DFT results

Al₂PSb(112̄0) surface (space group R3m), 4.1 Å thin film by PBE => ionization energy 5.54 eV
SnO, F substituting for O in a sheet, 12.5% F by LDA => density of states within about 0.4 eV of the Fermi level 0.264 states/eV per atom
Nb₃Ta (space group Fm3̄m) by revPBE => density of states within about 0.4 eV of the Fermi level 1.384 states/eV per atom
alpha-SnS (space group Pnma), sheet, 1 layer by HSE06@PBE (remark: doubtful) => calculated smallest direct gap 2.230 eV; vs expt.: bulk SnS (orthorhombic, Pnma): smallest direct gap 1.3 eV (approximate)